Calculated properties

1. orthorhombic AgNa2As (space group Cmcm, no. 63): PBE magnetic moment 0.00 μB per atom